We ran r2SCAN on a Ga atom (bonded to 4 O; 2.85 Å from the defect) at an O vacancy holding one H (charge +1; as H on metal; the missing O was bonded to 2 In and 1 Zn; nearest metals In at 2.1 Å, In at 2.1 Å, Zn at 2.3 Å, Ga at 2.9 Å and Zn at 3.1 Å) in amorphous-phase InGaZnO4 (remark: not checked against measurements; a learned potential made the glass; the structure isn't a minimum in HSE06; without the cell's charged background, about 0.2 eV higher per unit of positive charge; with the core hole its sign may differ) and found that its initial-state Ga 1s core-level shift (CLS) from the mean Ga binding energy in the defect-free film is 0.25 eV and its initial-state contribution to the Ga 1s binding energy shift, referenced to the same atom with no defect present is 0.32 eV.